When hexagonal niobium zirconium nitride NbZrN$_{2}$ (P$\bar{6}$m2) is calculated with MS-PBEl, the N(E) within ~0.2 eV of E$_{F}$ is 0.370 states/eV per atom.
We ran hybrid DFT (HSE06) on CuMoF6 (R-3) (remark: doubtful) and found that its maximum local spin moment is 1.631 μ_B.
When orthorhombic Co$_{5}$Au intermetallic (Cmmm) is calculated with MACE-MPA-0 (machine-learned potential) (remark: without LO-TO splitting), the highest phonon wavenumber at q = 0 (without LO–TO splitting) is 216 cm⁻¹.
When monoclinic CH$_{4}$N$_{2}$S (P2$_{1}$/c) (at 4 GPa) is calculated with r²SCAN+D4, the theoretical minimum direct band gap is 4.425 eV.